First-principles data

Task: estimate the DFT-PBEsol result for MnW2Ti (F-43m).
Answer: lowest ω_opt(Γ) (< 0 if imaginary) 191.8 cm-1

Q: What does MACE-MPA-0+D3(BJ) (machine-learned potential) give for La2FeAlO6 (I4/m) (remark: not the ground state)?
A: The lowest ω_opt(Γ) (< 0 if imaginary) is -103.7 cm-1.

Q: What does PET-OMat-S (machine-learned potential) give for Bi2AsS (R-3m)?
A: The lowest ω_opt(Γ) (< 0 if imaginary) is -34.77 cm-1.

Task: estimate the MACE-MPA-0 (machine-learned potential) result for Al5Ni4Nb (P4/mmm).
Answer: lowest ω_opt(Γ) (< 0 if imaginary) 86.35 cm-1

Task: estimate the PET-OMat-S (machine-learned potential) result for GaZn2Ag8 (C2/m).
Answer: lowest ω_opt(Γ) (< 0 if imaginary) 38.45 cm-1

Q: What does PET-OMAD-S (machine-learned potential) give for AlGaSSe2 (Cc)?
A: The lowest ω_opt(Γ) (< 0 if imaginary) is 58.68 cm-1.

Q: What does EAM (force field) give for CuCo6Ti5 (Immm) (remark: doubtful: it relaxed to a cell whose proportions differ from the given one's by over 8%)?
A: The lowest ω_opt(Γ) (< 0 if imaginary) is 100.0 cm-1.

Q: What does DFT-PBEsol give for ZnMg3Ca (P2_1/m)?
A: The lowest ω_opt(Γ) (< 0 if imaginary) is 86.62 cm-1.